Calculated properties

With r²SCAN ΔSCF on r²SCAN+rVV10 geometries, we obtain for a surface Mo atom (bonded to 10 Mo, and to C of the adsorbate; level with the adsorbate-free surface's top heavy atom; one of 4 alike) beside intact adsorbed Ru(EtCp)2 on adsorbate-free Mo(110) (adsorption density 0.89 nm⁻²) (remark: its lab check passed, but had no case like this; partly dissociated, with a bond stretched by over 18%) a Mo 3d5/2 binding energy (referenced to the Fermi level, calibrated to one measured line) of 227.75 eV, a Mo 3d5/2 core-level shift with respect to the substrate line of -0.15 eV, a Mo 3d5/2 initial-state shift vs. the substrate line of -0.05 eV and a final-state contribution to the Mo 3d5/2 core-level shift relative to the substrate peak of -0.10 eV.